Computed values

According to ωB97M-V//PBE0-D3(BJ), the gas-phase reaction Al(CH3CH(CH2)CH3)2(iPr-amd) → AlH(CH3CH(CH2)CH3)(iPr-amd) + CH3C(CH2)CH3 (iPr-amd: N,N'-diisopropylacetamidinate) (remark: this method missed its lab check on main-group barriers) has a ΔH‡_298 (single step) of 186.3 kJ/mol. According to binary-encounter-Bethe (BEB) theory on Hartree-Fock orbitals with an ωB97M-V threshold, gaseous AlEt3 (name: triethylaluminium) (remark: not checked against measurements) has a total ionisation cross section σ_ion for 70 eV electrons of 20.5 Å², a total ionisation cross section σ_ion for 100 eV electrons of 19.7 Å², a total ionisation cross section σ_ion for 200 eV electrons of 15.3 Å², a total ionisation cross section σ_ion for 500 eV electrons of 8.77 Å² and a total ionisation cross section σ_ion for 1000 eV electrons of 5.27 Å². According to harmonic transition-state theory on RPBE//rev-vdW-DF2, the reaction cyclo[C(CHCH2)CH(O)CHCHCHCH]* → cyclo[C(CHCH)CH(O)CHCHCHCH]* + H* on Ru(10-15) has a decadic logarithm of the forward rate coefficient in s⁻¹ at 200 °C of 2.4, a decadic logarithm of the forward rate coefficient in s⁻¹ at 300 °C of 4.2, a decadic logarithm of the forward rate coefficient in s⁻¹ at 400 °C of 5.5 and a log10(k_rev/s⁻¹) at 300 °C, per site at unit coverages of 5.3. At the r2SCAN level, the (11-26) twinning boundary in the WC-type phase of MoP (remark: not checked against measurements) shows an EGB of 1.972 J/m2 and a V_exc per unit area of 0.39 Å. According to transition-state theory on r²SCAN+rVV10, the reaction APTES → C9H22NO3Si* + H* (by N-H scission, with the H going to the surface's N; APTES = (3-aminopropyl)triethoxysilane) on bare (100) face of TiN (1.16 nm² slab cell, gas phase at 10 Pa) (remark: this method missed its lab check on sticking probabilities; crowded by its periodic images; with estimated vibrations) has a base-10 logarithm of the Arrhenius A factor for reaction from the adsorbed precursor state in s⁻¹ at 250 °C of 14.6 and a log10 of the rate constant from the adsorbed state in s⁻¹ at 250 °C of 0.9. According to r²SCAN (VASP), Tl solute atom at an In lattice site, coherent TB on (111), in InP (indium phosphide) in F-43m, #216 (rotational twin, 0 charge state, energy at its bulk site set to zero) (remark: not checked against measurements) has a relative energy of the site in a hexagonally stacked layer 1.3 Å from the fault centre towards the anion-terminated face of -0.001 eV, a relative energy of the site with local cubic stacking 2.1 Å from the fault midplane on the cation-face side of 0.009 eV, a site energy E_site in cubic (ABC) stacking at a distance of 4.7 Å from the central plane of the fault in the anion-face direction of 0.001 eV and a relative energy of the site with local cubic stacking 5.6 Å from the fault midplane on the cation-face side of 0.000 eV. At the r²SCAN on r²SCAN+rVV10 geometries level, the adsorbed product of the step W(CO)5* → W(CO)4* + CO* (earlier: W(CO)6 dissociates at its bond to CO) on adsorbate-free Ir(111) (θ = 0.98 nm⁻²) (remark: the product may have lower forms) shows an electron work function (EWF) with adsorbate of 5.83 eV. According to r²SCAN on r²SCAN+rVV10 geometries, one CO2 molecule in non-crystalline SiOCN with 11 atom % H (represented by Si40O40N18C10H14) (one simulation cell's bottleneck, Si10C3O7 ring, centered 1.48 Å from the closest atom of the pristine glass, closest contact O···H = 2.06 Å) (remark: not checked against measurements; the glass is a bond-switching model; for the intact gas, which may also react with the glass) has a permeation activation energy EP (maximum along the most favorable pathway through the glass, measured from the free gas) of 0.97 eV and an overall diffusion barrier along the optimal minimum-energy path (MEP) through the glass, referenced to the lowest-energy site of 1.21 eV. At the RPBE on r²SCAN geometries level, the recoil ejection of F from the surface of H-capped Si(111) (one H per first-layer Si) functionalized with 7.8 F per nm² by displacement of H (outermost F coordinated to 1 Si of the surface, kicked straight out along the normal, lateral cell area 1.15 nm², 0 K) (remark: the same calculation in r2SCAN missed its lab check on differences between elements' cohesive energies) shows a neutral F removal energy at frozen geometry of 5.50 eV. At the PBEsol level, antipolar Pbca Hf0.5Zr0.5O2 co-doped with 6.25% Gd and 3.12% Ge on the cation sublattice and charge-compensated by 1.56% vacancies on the O sublattice (0 GPa, Zr15Hf14Gd2GeO63 quasirandom supercell, single configuration) (remark: not checked against measurements) shows a total energy difference with respect to the polar Pca2_1 polymorph of -8.1 meV per formula unit. According to rev-vdW-DF2//r²SCAN+rVV10, the reaction Ru(C6H6)(chd) → C12H13Ru* + H* (by C-H scission; Ru(C6H6)(chd) = (benzene)(1,3-cyclohexadiene)ruthenium) on clean cobalt (0001) surface (0.84 nm² periodic slab model) (remark: r2SCAN+rVV10 missed its lab check on barriers; a higher saddle may lie on the way; crowded by its periodic images) has an energy of the transition state with respect to the separated reactants of -0.81 eV. At the RPBE ΔSCF on r²SCAN+rVV10 geometries level, a surface Mo atom (bonded to 10 Mo, and to O and Si of the adsorbate; 0.2 Å above the adsorbate-free surface's top heavy atom) beside reacted Si(nPr)(OMe)3 (split into C5H13O2Si (on Mo) and CH3O (on Mo)) on adsorbate-free Mo(110) (θ = 0.65 nm⁻²) (remark: its lab check passed, but had no case like this; other products may be lower) shows a Mo 3d5/2 core-level binding energy (CLBE, Fermi-level reference, aligned to one measured peak) of 227.82 eV and a binding energy offset of the molybdenum 3d5/2 photoemission peak from the substrate's own peak of -0.07 eV.